Simulation summary

Mn6YGe6 (P6/mmm), (10-11) facet, 7.7 Å film / DFT-LDA / magnetization M 1.35 Bohr magnetons per atom
orthorhombic chromium monoboride, (100) facet, 7.2 Å film / r²SCAN+SOC (remark: doubtful) / magnetization M 0.47 Bohr magnetons per atom
AlCu2Co2 (R-3m), (10-11) facet, 8.8 Å film / HSE06 hybrid DFT / magnetization M 0.67 Bohr magnetons per atom
MoWVGe6 (Fmm2), (100) facet, 9.3 Å film / r2SCAN meta-GGA / magnetization M 0.27 Bohr magnetons per atom
VMoW2O8 (Cmm2), (010) facet, 10.2 Å film / DFT (PBEsol) / magnetization M 0.05 Bohr magnetons per atom
Heusler NbCo2Al (Fm-3m), (110) surface, 8.3 Å film / HSE06 hybrid DFT / magnetization M 0.50 Bohr magnetons per atom
Ga6NiCo5 (Cmmm), (010) facet, 12.0 Å film / HSE06 hybrid DFT / magnetization M 0.62 Bohr magnetons per atom
AgAu4Pd4, film, in (100) orientation,, about 8 Å thick (on the ordered crystal's own axes), with Ni for the outermost Au / DFT (PBEsol) / magnetization M 0.30 Bohr magnetons per atom